Relaxed structures from a DFT study of these cases:
- C on O's site with added H near the interface of amorphous Al2O3 on bixbyite In2O3(001)
- C on O's site near the interface of amorphous Al2O3 on bixbyite In2O3(001)

They can include metastable forms and reference structures, such as a clean host or a free molecule. Learned potentials proposed many of the starting structures, and made any amorphous part.

A periodic cell (Al44CIn48O137, charge +4), relaxed in HSE06:
230
Lattice="10.1571 0 0 0 10.1571 0 0 0 26.5713" pbc="T T T"
O 1.581 1.078 0.012
O 6.529 3.963 0.172
O 1.962 4.476 0.259
O 3.873 9.443 0.322
In 0.051 5.023 0.815
In 2.688 7.748 0.831
In 0.212 9.773 1.022
In 7.904 2.666 1.078
In 5.279 5.376 1.112
In 7.556 7.727 1.059
In 5.287 0.55 1.183
In 2.721 2.753 1.199
O 9.336 1.197 2.084
O 1.135 6.334 2.106
O 6.29 9.075 2.092
O 4.213 4.017 2.245
O 3.969 6.77 2.253
O 8.855 4.127 2.427
O 6.747 6.302 2.449
O 9.039 8.614 2.435
O 1.703 9.089 2.398
O 3.695 1.284 2.542
O 6.526 1.711 2.592
O 1.613 3.415 2.929
In 7.799 0.08 3.216
In 2.646 5.241 3.18
In 0.45 7.688 3.55
In 5.483 7.744 3.542
In 9.987 2.65 3.567
In 4.977 2.651 3.676
In 2.674 0.073 3.912
In 7.837 5.229 3.904
O 4.007 8.68 4.745
O 8.692 1.271 4.773
O 6.504 3.706 4.764
O 9.094 6.773 4.78
O 6.782 9.214 4.822
O 3.775 4.21 4.931
O 1.731 6.262 4.852
O 1.284 1.548 4.957
O 6.318 6.501 5.14
O 4.078 1.342 5.237
O 9.262 3.996 5.239
O 1.213 9.02 5.166
In 2.582 2.842 5.829
In 10.093 0.316 5.995
In 7.832 2.7 6.12
In 5.325 4.997 6.091
In 2.659 7.685 6.117
In 7.707 7.767 6.135
In 5.228 9.976 6.125
In 0.128 5.573 6.168
O 6.486 1.38 7.156
O 1.389 3.964 7.231
O 9.096 9.074 7.154
O 4.056 6.224 7.273
O 6.74 4.195 7.498
O 8.683 6.35 7.532
O 3.523 9.108 7.485
O 9.343 1.648 7.579
O 1.25 6.814 7.595
O 6.317 8.769 7.578
O 3.823 2.748 7.711
In 7.737 0.116 8.401
In 2.511 5.416 8.538
C 3.447 1.967 8.627
In 4.829 7.807 8.746
In 0.4 2.823 8.825
In 5.963 2.759 8.775
In 9.864 7.769 8.752
In 7.725 5.353 9.121
In 2.524 10.123 9.051
O 4.048 2.144 9.755
O 9.024 3.716 9.864
O 6.359 6.881 9.861
O 1.255 8.716 9.868
O 8.698 9.219 9.918
O 6.76 1.256 9.968
O 1.641 4.192 10.009
O 3.571 6.518 9.984
O 1.252 1.393 10.224
O 6.387 4.136 10.318
O 9.153 6.472 10.341
O 4.041 9.328 10.281
In 5.212 5.659 11.34
In 7.686 7.823 11.341
In 0.066 10.049 11.314
In 5.189 0.52 11.44
In 7.778 2.773 11.375
In 0.07 4.984 11.403
In 2.662 7.902 11.395
In 2.547 2.76 11.479
O 4.058 4.099 12.146
O 6.271 9.152 12.264
O 9.164 1.431 12.363
O 1.204 6.518 12.409
O 6.376 1.856 12.618
O 6.767 6.388 12.627
O 9.06 8.822 12.623
O 1.665 9.324 12.581
O 3.596 1.37 12.728
O 8.71 4.185 12.677
O 4.008 6.924 12.704
O 1.27 3.753 12.78
In 7.659 0.161 13.482
In 2.697 5.36 13.474
In 0.335 7.831 13.848
In 4.904 2.789 13.885
In 9.939 2.8 13.999
In 5.472 7.763 14.021
In 7.831 5.358 14.228
In 2.482 0.157 14.312
O 3.759 4.229 14.81
O 8.89 7.024 14.89
O 6.964 8.972 14.889
O 4.128 9.147 14.921
O 5.788 1.278 15.145
O 1.041 1.571 15.107
O 6.688 3.607 15.084
O 8.642 1.187 15.179
O 6.04 6.133 15.281
O 2.215 6.347 15.338
O 0.963 9.153 15.27
O 9.309 4.22 15.385
Al 7.214 2.043 15.803
Al 7.997 8.122 15.975
Al 4.744 0.206 16.057
Al 10.094 0.26 16.103
O 3.308 1.224 16.224
Al 6.038 4.74 16.324
Al 3.104 4.898 16.343
O 1.592 3.932 16.465
Al 1.892 2.152 16.776
Al 0.018 4.754 16.814
Al 1.762 7.121 16.88
O 9.123 9.104 16.927
O 4.633 4.059 17.146
O 0.139 6.478 17.267
O 7.045 7.609 17.347
O 7.488 4.871 17.412
O 7.292 2.102 17.547
O 5.614 9.97 17.502
O 0.611 1.117 17.55
O 3.014 6.1 17.712
O 1.457 8.514 17.948
Al 9.834 8.164 18.344
O 9.775 3.941 18.415
Al 7.49 6.315 18.42
O 2.421 2.826 18.52
Al 8.011 3.457 18.48
Al 5.865 8.411 18.477
Al 4.148 3.223 18.631
Al 6.497 0.862 18.705
O 4.175 8.173 18.907
Al 0.736 0.733 19.297
O 5.971 6.502 19.255
Al 2.584 8.754 19.285
O 4.98 1.802 19.371
Al 3.794 6.392 19.372
O 8.795 6.987 19.435
Al 1.106 3.591 19.506
O 6.826 9.431 19.546
O 9.747 9.532 19.61
O 6.889 3.921 19.723
O 4.225 4.568 19.743
O 2.429 0.273 19.758
O 7.696 1.472 19.995
O 2.194 7.27 20.133
O 0.286 2.183 20.237
Al 5.913 5.28 20.62
Al 8.219 9.877 20.638
O 1.834 4.725 20.655
Al 3.934 1.007 20.773
Al 6.509 2.567 20.93
O 4.38 6.346 21.209
Al 8.51 6.834 21.246
O 3.097 2.425 21.539
Al 3.642 4.209 21.527
Al 1.555 6.317 21.453
O 5.554 1.212 21.725
Al 9.339 2.289 21.675
O 7.269 5.72 21.699
O 5.456 3.929 21.808
O 7.85 8.418 21.774
O 3.729 9.483 21.767
O 9.153 0.545 22.026
O 10.008 6.175 21.967
O 7.803 2.982 22.091
Al 3.994 7.729 22.211
O 0.237 3.391 22.621
O 2.367 7.28 22.764
Al 1.92 2.796 22.941
O 1.475 0.935 22.956
Al 6.916 4.23 23.07
O 2.836 4.442 23.117
Al 2.926 10.141 23.185
Al 6.91 8.333 23.316
Al 10.156 0.039 23.383
Al 9.959 4.982 23.37
Al 5.705 1.191 23.469
O 5.203 7.756 23.518
O 0.127 8.529 23.921
O 6.872 10.033 23.98
O 4.086 0.912 24.119
O 8.419 4.716 24.118
O 6.165 2.721 24.17
O 6.086 5.377 24.157
O 7.936 7.418 24.392
O 0.891 5.807 24.544
Al 1.755 7.628 24.466
O 2.506 9.286 24.619
O 1.737 2.978 24.727
O 9.493 0.994 24.787
Al 4.849 6.399 24.878
Al 2.43 4.736 25.046
Al 7.484 5.842 25.172
Al 9.442 7.792 25.348
Al 7.912 0.332 25.353
O 3.149 6.795 25.385
Al 0.473 2.154 25.595
Al 5.326 3.235 25.615
O 4.215 4.623 25.617
Al 3.214 0.429 25.718
O 6.061 6.755 26.262
O 0.864 8.031 26.316
O 8.605 9.131 26.3
O 4.231 1.966 26.437
O 6.958 1.141 26.525
O 9.605 3.176 26.54
O 8.784 6.346 26.466

A periodic cell (Al44CIn48O137, charge +4), relaxed in HSE06:
230
Lattice="10.1571 0 0 0 10.1571 0 0 0 26.5713" pbc="T T T"
O 1.591 1.088 0.014
O 6.533 3.977 0.173
O 1.973 4.483 0.255
O 3.881 9.459 0.327
In 0.066 5.037 0.811
In 2.7 7.759 0.832
In 0.223 9.783 1.016
In 7.915 2.68 1.069
In 5.293 5.392 1.124
In 7.565 7.741 1.056
In 5.298 0.568 1.184
In 2.737 2.771 1.204
O 9.348 1.211 2.066
O 1.151 6.349 2.103
O 6.301 9.092 2.089
O 4.224 4.042 2.269
O 3.983 6.792 2.267
O 8.87 4.143 2.413
O 6.76 6.323 2.448
O 9.053 8.628 2.43
O 1.718 9.105 2.398
O 3.712 1.302 2.554
O 6.538 1.729 2.59
O 1.626 3.441 2.918
In 7.814 0.097 3.207
In 2.655 5.262 3.193
In 10.006 2.663 3.549
In 0.468 7.707 3.547
In 5.493 7.773 3.546
In 4.997 2.668 3.69
In 2.683 0.093 3.912
In 7.862 5.253 3.892
O 8.716 1.288 4.75
O 6.526 3.742 4.746
O 9.109 6.796 4.777
O 4.02 8.716 4.773
O 6.798 9.232 4.816
O 1.299 1.559 4.928
O 1.758 6.3 4.852
O 3.783 4.204 4.985
O 6.33 6.534 5.132
O 9.296 4.02 5.217
O 1.225 9.039 5.168
O 4.117 1.389 5.262
In 2.58 2.825 5.861
In 10.106 0.333 5.986
In 7.867 2.726 6.09
In 5.346 5.037 6.083
In 2.666 7.727 6.143
In 7.72 7.789 6.134
In 5.25 10.002 6.128
In 0.15 5.601 6.16
O 6.537 1.385 7.099
O 1.414 4.031 7.219
O 9.103 9.095 7.156
O 4.066 6.253 7.279
O 9.363 1.677 7.543
O 6.783 4.224 7.457
O 8.693 6.365 7.528
O 1.257 6.849 7.599
O 6.31 8.784 7.578
O 3.499 9.154 7.552
O 2.932 1.89 7.884
In 7.743 0.133 8.393
In 2.501 5.443 8.546
C 3.839 2.271 8.675
In 5.946 2.782 8.685
In 0.424 2.825 8.795
In 4.835 7.807 8.764
In 9.852 7.771 8.759
In 7.735 5.345 9.114
In 2.515 10.075 9.16
O 6.73 1.28 9.922
O 3.808 1.774 9.857
O 9.037 3.706 9.852
O 6.363 6.862 9.857
O 1.234 8.644 9.93
O 8.676 9.213 9.914
O 1.655 4.157 10.005
O 3.577 6.483 9.998
O 1.202 1.325 10.156
O 6.376 4.113 10.283
O 9.149 6.457 10.344
O 4.053 9.24 10.333
In 7.763 2.752 11.34
In 5.209 5.623 11.334
In 7.675 7.801 11.342
In 0.045 10.013 11.32
In 5.192 0.505 11.431
In 0.059 4.956 11.398
In 2.656 7.852 11.429
In 2.524 2.721 11.487
O 4.051 4.059 12.135
O 9.151 1.408 12.349
O 6.271 9.137 12.263
O 1.193 6.478 12.426
O 6.373 1.839 12.607
O 6.758 6.362 12.623
O 9.049 8.793 12.63
O 1.656 9.3 12.593
O 3.585 1.341 12.738
O 8.694 4.155 12.665
O 4.006 6.876 12.721
O 1.253 3.717 12.775
In 7.648 0.143 13.482
In 2.688 5.321 13.48
In 4.9 2.762 13.879
In 0.329 7.81 13.855
In 9.919 2.769 13.994
In 5.466 7.739 14.025
In 7.826 5.335 14.221
In 2.479 0.135 14.316
O 3.751 4.196 14.812
O 8.883 7.001 14.891
O 6.959 8.95 14.889
O 4.124 9.123 14.927
O 5.786 1.254 15.139
O 1.034 1.55 15.107
O 6.683 3.586 15.084
O 8.637 1.169 15.176
O 6.038 6.112 15.281
O 2.219 6.325 15.341
O 0.963 9.128 15.28
O 9.307 4.202 15.376
Al 7.208 2.023 15.802
Al 7.995 8.104 15.974
Al 4.742 0.186 16.057
Al 10.095 0.243 16.104
O 3.305 1.204 16.223
Al 6.04 4.721 16.325
Al 3.103 4.882 16.345
O 1.589 3.916 16.463
Al 1.89 2.136 16.773
Al 0.015 4.738 16.808
Al 1.759 7.105 16.88
O 9.119 9.09 16.927
O 4.633 4.047 17.147
O 0.136 6.463 17.262
O 7.044 7.594 17.348
O 7.489 4.857 17.412
O 7.288 2.089 17.546
O 5.614 9.957 17.503
O 0.61 1.103 17.551
O 3.007 6.084 17.716
O 1.456 8.499 17.95
Al 9.833 8.155 18.345
O 9.774 3.928 18.412
Al 7.495 6.301 18.42
O 2.421 2.816 18.519
Al 8.011 3.441 18.481
Al 5.868 8.396 18.481
Al 4.147 3.214 18.632
Al 6.494 0.852 18.705
O 4.175 8.159 18.906
Al 0.738 0.726 19.3
O 5.98 6.497 19.261
Al 2.585 8.745 19.283
O 4.979 1.793 19.37
Al 3.786 6.381 19.374
O 8.799 6.978 19.436
Al 1.107 3.585 19.502
O 6.827 9.423 19.548
O 9.748 9.526 19.611
O 6.892 3.916 19.724
O 4.229 4.561 19.742
O 2.431 0.264 19.758
O 7.697 1.468 19.993
O 2.197 7.266 20.139
O 0.29 2.179 20.238
O 1.835 4.722 20.65
Al 5.918 5.276 20.62
Al 8.222 9.873 20.638
Al 3.937 1.002 20.774
Al 6.515 2.564 20.932
O 4.38 6.338 21.21
Al 8.515 6.83 21.247
O 3.103 2.423 21.538
Al 3.648 4.208 21.525
Al 1.562 6.311 21.46
O 5.559 1.212 21.727
Al 9.345 2.287 21.678
O 7.275 5.715 21.701
O 5.461 3.927 21.81
O 7.855 8.415 21.775
O 3.736 9.483 21.77
O 9.157 0.543 22.027
O 10.014 6.173 21.971
O 7.808 2.98 22.092
Al 3.999 7.727 22.21
O 0.241 3.39 22.624
O 2.373 7.28 22.769
Al 1.925 2.796 22.938
O 1.482 0.936 22.954
Al 6.923 4.234 23.069
O 2.835 4.446 23.11
Al 2.934 10.143 23.188
Al 6.915 8.336 23.316
Al 0.006 0.041 23.383
Al 9.966 4.982 23.373
Al 5.711 1.196 23.471
O 5.208 7.757 23.517
O 0.135 8.531 23.921
O 6.878 10.037 23.98
O 4.092 0.918 24.123
O 8.425 4.719 24.12
O 6.172 2.726 24.171
O 6.093 5.38 24.16
O 7.941 7.422 24.393
O 0.9 5.808 24.546
Al 1.763 7.634 24.471
O 2.51 9.294 24.625
O 1.749 2.979 24.724
O 9.503 0.998 24.786
Al 4.855 6.403 24.881
Al 2.436 4.736 25.042
Al 7.49 5.846 25.173
Al 9.447 7.798 25.347
Al 7.92 0.34 25.351
O 3.159 6.809 25.392
Al 0.482 2.161 25.594
Al 5.333 3.249 25.612
O 4.219 4.633 25.61
Al 3.219 0.44 25.721
O 6.066 6.762 26.264
O 0.87 8.038 26.317
O 8.611 9.139 26.297
O 4.239 1.982 26.441
O 6.968 1.153 26.522
O 9.614 3.191 26.53
O 8.792 6.354 26.465

A periodic cell (Al44CIn48O137, charge +3, net moment 1 μB), relaxed in HSE06:
230
Lattice="10.1571 0 0 0 10.1571 0 0 0 26.5713" pbc="T T T"
O 1.587 1.071 -0.003
O 6.53 3.949 0.177
O 1.966 4.483 0.232
O 3.88 9.427 0.322
In 2.683 7.729 0.846
In 0.066 4.986 0.871
In 0.216 9.769 1.026
In 7.905 2.648 1.095
In 5.294 5.366 1.131
In 7.577 7.713 1.072
In 5.292 0.533 1.2
In 2.728 2.758 1.185
O 9.333 1.185 2.082
O 1.153 6.345 2.104
O 6.31 9.063 2.091
O 4.216 4.004 2.254
O 3.98 6.75 2.252
O 8.84 4.107 2.436
O 9.053 8.604 2.433
O 1.713 9.084 2.378
O 3.695 1.283 2.539
O 6.761 6.289 2.453
O 6.531 1.69 2.609
O 1.542 3.464 2.811
In 2.648 5.221 3.2
In 7.826 0.07 3.253
In 5.499 7.735 3.546
In 9.998 2.626 3.587
In 0.46 7.689 3.563
In 4.971 2.632 3.696
In 2.676 0.063 3.908
In 7.842 5.214 3.926
O 4.011 8.663 4.718
O 8.752 1.227 4.814
O 6.503 3.686 4.769
O 9.104 6.762 4.78
O 6.78 9.193 4.817
O 1.316 1.574 4.888
O 1.736 6.244 4.851
O 3.757 4.158 4.95
O 6.329 6.482 5.141
O 1.233 9.016 5.145
O 4.085 1.317 5.248
O 9.263 3.987 5.233
In 2.61 2.772 5.925
In 0.06 0.356 6.117
In 7.837 2.669 6.12
In 5.318 4.983 6.092
In 2.665 7.676 6.107
In 7.725 7.765 6.138
In 5.231 9.949 6.134
In 0.136 5.554 6.177
O 6.446 1.369 7.148
O 1.389 3.952 7.247
O 9.096 9.077 7.152
O 4.054 6.204 7.27
O 3.57 9.076 7.449
O 6.745 4.204 7.494
O 8.698 6.344 7.531
O 9.232 1.704 7.608
O 1.259 6.812 7.594
O 6.339 8.751 7.582
O 3.846 2.747 7.811
In 7.734 0.12 8.387
In 2.512 5.409 8.543
C 3.506 1.948 8.736
In 4.822 7.822 8.749
In 9.87 7.786 8.745
In 0.392 2.798 8.835
In 5.988 2.764 8.767
In 2.42 10.14 8.897
In 7.73 5.361 9.118
O 4.104 2.16 9.855
O 9.034 3.733 9.885
O 6.353 6.888 9.861
O 1.241 8.717 9.889
O 8.688 9.231 9.921
O 6.772 1.263 9.966
O 1.641 4.198 10.02
O 3.574 6.518 9.985
O 3.986 9.359 10.229
O 1.237 1.421 10.273
O 6.392 4.148 10.32
O 9.145 6.487 10.342
In 5.202 5.666 11.328
In 7.676 7.84 11.325
In 0.061 10.059 11.306
In 5.154 0.528 11.397
In 7.773 2.78 11.37
In 0.069 4.995 11.394
In 2.661 7.937 11.365
In 2.526 2.758 11.493
O 4.05 4.109 12.155
O 6.242 9.166 12.248
O 9.149 1.44 12.376
O 1.199 6.529 12.407
O 6.356 1.858 12.604
O 6.757 6.405 12.627
O 9.041 8.839 12.623
O 1.649 9.325 12.598
O 8.705 4.194 12.682
O 3.996 6.946 12.693
O 3.582 1.375 12.757
O 1.266 3.77 12.8
In 7.635 0.177 13.463
In 2.696 5.377 13.463
In 0.328 7.853 13.828
In 4.895 2.798 13.867
In 9.93 2.808 13.994
In 5.465 7.777 14
In 7.829 5.374 14.218
In 2.478 0.16 14.309
O 3.771 4.253 14.81
O 8.89 7.036 14.89
O 6.954 8.986 14.88
O 4.12 9.149 14.934
O 5.778 1.293 15.148
O 1.032 1.575 15.112
O 6.686 3.615 15.079
O 8.634 1.19 15.183
O 6.041 6.151 15.28
O 2.214 6.35 15.339
O 0.963 9.149 15.285
O 9.304 4.226 15.391
Al 7.21 2.052 15.797
Al 7.987 8.134 15.963
Al 4.738 0.217 16.054
Al 10.087 0.266 16.097
O 3.303 1.23 16.237
Al 6.026 4.748 16.306
Al 3.101 4.914 16.336
O 1.594 3.94 16.469
Al 1.884 2.156 16.771
Al 0.022 4.766 16.808
Al 1.761 7.141 16.867
O 9.113 9.111 16.925
O 4.63 4.067 17.147
O 0.142 6.49 17.267
O 7.035 7.623 17.341
O 7.474 4.883 17.406
O 0.603 1.122 17.55
O 7.291 2.11 17.546
O 5.612 9.983 17.501
O 3.016 6.117 17.707
O 1.454 8.525 17.951
Al 9.83 8.166 18.334
O 9.77 3.954 18.41
Al 7.477 6.326 18.41
O 2.416 2.826 18.521
Al 8.005 3.475 18.465
Al 5.859 8.425 18.468
Al 4.142 3.226 18.625
Al 6.498 0.87 18.702
O 4.173 8.185 18.909
O 5.958 6.502 19.247
Al 0.732 0.733 19.293
Al 2.58 8.756 19.288
O 4.979 1.808 19.372
Al 3.801 6.398 19.364
O 8.784 6.991 19.426
Al 1.1 3.594 19.5
O 6.822 9.433 19.543
O 9.742 9.532 19.608
O 6.888 3.921 19.72
O 4.222 4.569 19.74
O 2.425 0.275 19.761
O 7.693 1.468 20
O 2.194 7.269 20.129
O 0.281 2.185 20.229
O 1.831 4.726 20.648
Al 5.911 5.28 20.616
Al 8.216 9.876 20.637
Al 3.934 1.006 20.773
Al 6.506 2.567 20.927
O 4.383 6.349 21.205
Al 8.509 6.834 21.238
O 3.096 2.424 21.536
Al 3.639 4.207 21.52
Al 1.558 6.317 21.452
O 5.554 1.212 21.726
Al 9.335 2.287 21.668
O 7.27 5.721 21.69
O 5.455 3.929 21.805
O 7.849 8.416 21.773
O 3.732 9.483 21.766
O 9.154 0.544 22.023
O 10.008 6.175 21.955
O 7.801 2.981 22.087
Al 4 7.728 22.216
O 0.235 3.392 22.607
O 2.369 7.284 22.758
Al 1.916 2.797 22.936
O 1.476 0.933 22.951
Al 6.918 4.224 23.073
O 2.832 4.444 23.105
Al 2.928 10.141 23.185
Al 6.917 8.324 23.321
Al 10.155 0.039 23.383
Al 9.96 4.983 23.362
Al 5.71 1.185 23.471
O 5.21 7.751 23.518
O 0.128 8.53 23.916
O 6.879 10.027 23.979
O 4.09 0.908 24.118
O 8.424 4.709 24.113
O 6.168 2.718 24.167
O 6.098 5.377 24.153
O 7.946 7.407 24.392
O 0.893 5.816 24.52
Al 1.758 7.626 24.468
O 2.515 9.28 24.614
O 1.728 2.982 24.715
O 9.492 0.994 24.783
Al 4.856 6.38 24.887
Al 2.431 4.746 25.038
Al 7.494 5.833 25.18
Al 7.917 0.324 25.359
O 3.154 6.78 25.372
Al 9.453 7.778 25.35
Al 0.474 2.154 25.595
Al 5.33 3.221 25.621
O 4.222 4.61 25.601
Al 3.221 0.417 25.724
O 6.07 6.737 26.264
O 0.877 8.024 26.3
O 8.616 9.122 26.297
O 4.236 1.953 26.436
O 6.954 1.136 26.522
O 9.602 3.166 26.544
O 8.799 6.33 26.471

A periodic cell (Al44CIn48O137, charge +3, net moment 1 μB), relaxed in HSE06:
230
Lattice="10.1571 0 0 0 10.1571 0 0 0 26.5713" pbc="T T T"
O 1.583 1.076 0.008
O 6.517 3.954 0.188
O 1.963 4.474 0.237
O 3.871 9.438 0.331
In 0.066 5.004 0.855
In 2.687 7.733 0.854
In 0.221 9.772 1.034
In 7.905 2.659 1.087
In 5.297 5.377 1.147
In 7.574 7.721 1.073
In 5.286 0.546 1.198
In 2.73 2.765 1.204
O 9.337 1.196 2.073
O 1.163 6.346 2.106
O 6.299 9.07 2.091
O 4.214 4.024 2.281
O 3.986 6.769 2.274
O 8.852 4.127 2.421
O 9.058 8.611 2.44
O 1.716 9.093 2.407
O 6.766 6.305 2.457
O 3.694 1.289 2.552
O 6.524 1.703 2.596
O 1.569 3.463 2.849
In 7.808 0.077 3.226
In 2.653 5.235 3.226
In 10.001 2.648 3.573
In 0.476 7.691 3.571
In 5.501 7.753 3.567
In 4.978 2.641 3.71
In 2.689 0.072 3.933
In 7.859 5.233 3.92
O 6.514 3.711 4.746
O 8.715 1.269 4.757
O 9.12 6.778 4.787
O 4.016 8.678 4.773
O 6.794 9.198 4.819
O 1.303 1.561 4.919
O 1.758 6.288 4.857
O 3.76 4.147 5.009
O 6.344 6.496 5.139
O 9.278 4.009 5.215
O 1.239 9.028 5.184
O 4.113 1.339 5.255
In 10.116 0.327 5.997
In 2.598 2.756 5.959
In 7.861 2.708 6.113
In 5.343 4.998 6.092
In 0.16 5.575 6.189
In 2.671 7.696 6.18
In 7.729 7.766 6.154
In 5.24 9.966 6.156
O 6.532 1.35 7.085
O 1.358 4.015 7.206
O 9.124 9.075 7.154
O 4.09 6.239 7.266
O 9.356 1.663 7.543
O 6.787 4.186 7.457
O 8.708 6.351 7.534
O 3.537 9.14 7.541
O 1.305 6.786 7.633
O 6.335 8.755 7.585
O 2.849 1.876 7.915
In 7.752 0.129 8.388
In 2.593 5.3 8.548
C 3.708 2.559 8.711
In 5.854 2.747 8.665
In 0.427 2.819 8.802
In 4.828 7.801 8.761
In 9.906 7.758 8.759
In 2.587 0.037 9.141
In 7.727 5.327 9.106
O 9.015 3.701 9.836
O 6.366 6.864 9.848
O 6.726 1.281 9.908
O 3.774 1.938 9.93
O 1.278 8.717 9.878
O 8.694 9.212 9.902
O 1.577 4.2 10.045
O 3.584 6.476 9.989
O 1.171 1.353 10.187
O 6.354 4.111 10.268
O 9.142 6.471 10.339
O 4.064 9.266 10.316
In 7.749 2.766 11.312
In 5.208 5.631 11.318
In 7.668 7.825 11.314
In 0.05 10.035 11.293
In 5.173 0.557 11.393
In 0.051 4.976 11.394
In 2.649 7.873 11.381
In 2.522 2.755 11.478
O 4.051 4.098 12.17
O 6.261 9.174 12.238
O 9.138 1.425 12.349
O 1.192 6.502 12.418
O 6.365 1.865 12.598
O 6.754 6.391 12.615
O 9.042 8.817 12.612
O 1.649 9.306 12.583
O 8.687 4.17 12.658
O 3.997 6.914 12.704
O 3.578 1.363 12.771
O 1.261 3.741 12.8
In 7.639 0.168 13.454
In 2.694 5.349 13.472
In 0.325 7.841 13.827
In 4.889 2.787 13.865
In 9.915 2.784 13.976
In 5.465 7.769 13.99
In 7.826 5.357 14.204
In 2.478 0.15 14.295
O 3.774 4.241 14.824
O 8.887 7.019 14.884
O 6.955 8.975 14.872
O 4.119 9.137 14.932
O 5.777 1.282 15.141
O 1.028 1.564 15.107
O 6.684 3.606 15.078
O 8.631 1.181 15.174
O 6.046 6.145 15.273
O 2.211 6.337 15.344
O 0.963 9.14 15.277
O 9.305 4.215 15.374
Al 7.206 2.041 15.793
Al 4.734 0.209 16.048
Al 7.983 8.119 15.955
Al 10.088 0.257 16.09
O 3.301 1.222 16.235
Al 6.022 4.741 16.299
Al 3.099 4.904 16.343
O 1.591 3.931 16.469
Al 1.88 2.146 16.763
Al 0.016 4.757 16.796
Al 1.757 7.129 16.869
O 9.111 9.1 16.917
O 4.631 4.065 17.155
O 0.136 6.48 17.264
O 7.032 7.618 17.34
O 7.471 4.877 17.402
O 0.601 1.113 17.546
O 7.29 2.103 17.544
O 5.61 9.982 17.497
O 3.011 6.109 17.713
O 1.449 8.514 17.951
Al 9.824 8.16 18.33
O 9.766 3.946 18.403
Al 7.471 6.32 18.407
O 2.413 2.82 18.521
Al 8.001 3.472 18.46
Al 5.856 8.425 18.461
Al 4.139 3.22 18.627
Al 6.496 0.866 18.701
O 4.172 8.182 18.906
O 5.951 6.492 19.245
Al 0.73 0.729 19.29
Al 2.577 8.75 19.285
O 4.977 1.802 19.375
Al 3.806 6.395 19.364
O 8.778 6.986 19.426
Al 1.096 3.59 19.494
O 6.819 9.429 19.541
O 9.738 9.528 19.605
O 6.888 3.915 19.72
O 4.218 4.562 19.745
O 2.421 0.268 19.761
O 7.689 1.462 20.003
O 2.199 7.268 20.137
O 0.277 2.181 20.228
O 1.824 4.721 20.648
Al 5.91 5.273 20.616
Al 8.214 9.872 20.635
Al 3.93 1.002 20.773
Al 6.504 2.562 20.928
O 4.383 6.346 21.207
Al 8.506 6.831 21.237
O 3.094 2.419 21.537
Al 3.636 4.202 21.52
Al 1.558 6.312 21.454
O 5.55 1.211 21.73
Al 9.331 2.284 21.666
O 7.268 5.716 21.691
O 5.453 3.925 21.808
O 7.845 8.413 21.773
O 3.73 9.482 21.771
O 9.153 0.54 22.024
O 10.006 6.176 21.959
O 7.796 2.977 22.092
Al 3.996 7.725 22.215
O 0.229 3.389 22.61
O 2.369 7.278 22.766
Al 1.911 2.792 22.933
O 1.475 0.93 22.952
Al 6.915 4.227 23.073
O 2.825 4.441 23.104
Al 2.928 10.141 23.189
Al 6.911 8.329 23.32
Al 10.154 0.038 23.384
Al 9.96 4.982 23.364
Al 5.707 1.19 23.474
O 5.205 7.753 23.521
O 0.128 8.529 23.924
O 6.875 10.031 23.981
O 4.088 0.91 24.126
O 8.421 4.716 24.114
O 6.163 2.722 24.173
O 6.094 5.38 24.157
O 7.941 7.417 24.396
O 0.895 5.809 24.529
Al 1.759 7.627 24.473
O 2.509 9.285 24.62
O 1.729 2.975 24.715
O 9.492 0.993 24.786
Al 4.85 6.383 24.892
Al 2.426 4.733 25.038
Al 7.491 5.842 25.177
Al 7.914 0.328 25.36
O 3.153 6.795 25.389
Al 9.448 7.789 25.355
Al 0.472 2.154 25.599
Al 5.324 3.23 25.623
O 4.213 4.616 25.598
Al 3.212 0.423 25.728
O 6.066 6.74 26.27
O 0.872 8.031 26.315
O 8.61 9.128 26.304
O 4.229 1.964 26.443
O 6.953 1.141 26.522
O 9.6 3.176 26.536
O 8.796 6.339 26.47
